Task: estimate the r²SCAN result for the (001) face of orthorhombic NiGe (space group Pnma) (film 5.7 angstroms in thickness).
Answer: mean nearest-neighbour (NN) spacing 2.323 Å, distance between the top and bottom atomic planes of the slab 4.559 Å and smallest interatomic separation 2.309 Å

Q: What does r²SCAN give for the (11-20) face of Sr2CuSi (strontium copper silicide) (space group R3m) (film 4.2 angstroms in thickness)?
A: The mean nearest-neighbour (NN) spacing is 2.634 Å, the distance between the top and bottom atomic planes of the slab is 2.209 Å and the smallest interatomic separation is 2.296 Å.

Task: estimate the r²SCAN result for the (001) surface of Zr2RhNi6 (space group C2/m) (12.0 Å film).
Answer: mean nearest-neighbour (NN) spacing 2.452 Å, distance between the top and bottom atomic planes of the slab 10.11 Å and smallest interatomic separation 2.321 Å

Task: estimate the HSE result for the (010) surface of RbNa5As2 (space group Immm) (13.4 Å film).
Answer: mean nearest-neighbour (NN) spacing 2.997 Å, distance between the top and bottom atomic planes of the slab 11.90 Å and smallest interatomic separation 2.828 Å

Q: What does HSE give for the (001) face of MgS2 (magnesium sulfide) (space group Pa-3) (film 6.1 angstroms in thickness)?
A: The mean nearest-neighbour (NN) spacing is 2.230 Å, the distance between the top and bottom atomic planes of the slab is 4.394 Å and the smallest interatomic separation is 2.086 Å.

Q: What does GGA-PBEsol give for a (10-11)-oriented film of Mg-Zr compound MgZr2 (roughly 14 Å in thickness, outermost Mg sites occupied by In)?
A: The mean nearest-neighbour (NN) spacing is 3.040 Å, the thickness between the outermost atoms is 11.41 Å and the distance from a substituted site to the nearest host atom in the film is 3.151 Å.

Q: What does r²SCAN give for the (100) face of Sr-La-In compound SrLa5In6 (space group Immm) (film 8.3 angstroms in thickness)?
A: The mean nearest-neighbour (NN) spacing is 3.308 Å, the distance between the top and bottom atomic planes of the slab is 6.146 Å and the smallest interatomic separation is 3.186 Å.

Q: What does HSE give for the (10-10) surface of Rb2MnHgCl6 (space group R-3) (8.4 Å film) (remark: not the ground state)?
A: The mean nearest-neighbour (NN) spacing is 2.575 Å, the distance between the top and bottom atomic planes of the slab is 7.759 Å and the smallest interatomic separation is 2.306 Å.

Q: What does HSE give for the (001) face of CoTeO3 (space group Pnma) (film 7.9 angstroms in thickness) (remark: not the ground state)?
A: The mean nearest-neighbour (NN) spacing is 1.908 Å, the distance between the top and bottom atomic planes of the slab is 7.259 Å and the smallest interatomic separation is 1.885 Å.

Q: What does HSE give for the (11-20) face of ordered GeS0.4Se0.4Te0.2 (space group R3m) (film 5.9 angstroms in thickness)?
A: The mean nearest-neighbour (NN) spacing is 2.413 Å, the distance between the top and bottom atomic planes of the slab is 4.182 Å and the smallest interatomic separation is 2.179 Å.

Task: estimate the r²SCAN result for the (11-20) face of ordered Ca2AgIn0.5Ga0.5 (space group R-3m) (film 10.4 angstroms in thickness).
Answer: mean nearest-neighbour (NN) spacing 3.059 Å, distance between the top and bottom atomic planes of the slab 8.393 Å and smallest interatomic separation 2.953 Å

Q: What does r²SCAN give for the (110) face of Rh-Cu compound RhCu8 (space group I4/mmm) (film 16.1 angstroms in thickness)?
A: The mean nearest-neighbour (NN) spacing is 2.503 Å, the distance between the top and bottom atomic planes of the slab is 14.34 Å and the smallest interatomic separation is 2.478 Å.